| Compound | System | Functional | Remark | log₁₀ of the uptake selectivity ratio, TiN(100) over SiO2, at 250 °C | log₁₀ of the uptake selectivity ratio, TiN(100) over SiO2, at 350 °C |
|---|---|---|---|---|---|
| bare TiN(100) vs. a-SiO2, σ(OH) = 4.1 nm⁻² | initial uptake of dicarbonyl(methylcyclopentadienyl)(nitrosyl)molybdenum after the inhibitor acetylacetone (enol) (100 Pa; a layer with a one-molecule gap in each cell wherever it stays), 10 Pa precursor partial pressure | transition-state theory on optB88-vdW//r2SCAN+rVV10 (no better than guessing on published processes) | r2SCAN+rVV10 missed its lab check on sticking probabilities; first steps on ideal surfaces, not a film's selectivity; one patch of a glass that a learned potential made; the slab has a lower form; this approach missed its lab check on selectivity; uptake on TiN(100) is rough | 2.4 | 1.8 |